Task: estimate the MACE-MPA-0+D3(BJ) (machine-learned potential) result for BiSbSe3 (R3m, No. 160).
Answer: stiffness matrix element C44 18.87 GPa and Poisson's ratio (Hill) 0.302